Computed values

formula & symmetry & theory & result \\
\hline
Au5Cu4In & P4/mmm, #123 & DFT-r2SCAN & plasma energy 7.81 eV; rms electron group velocity at EF 11.4 ×10⁵ m/s; product of resistivity and mean free path 9.47 ×10⁻¹⁶ Ω m²; ωp,min 6.99 eV; max. plasma freq. 8.18 eV; best-axis ρλ 8.65 ×10⁻¹⁶ Ω m² \\
Sc2BiSe & R-3m & DFT-r2SCAN & worst-axis ρ0λ 28.3 ×10⁻¹⁶ Ω m² \\
BaC2O4 & P-1, #2 & DFT-r2SCAN & E above hull 77 meV atom⁻¹; cohesive energy per atom 6.06 eV per atom; D_calc 3.72 g/cm^3 \\
IrRu3Y2 & R-3m, #166 & DFT-r2SCAN & density of states at the Fermi level with spin-orbit coupling 0.82 per eV per atom; cohesive energy per atom with spin-orbit coupling (SOC) 5.94 eV per atom \\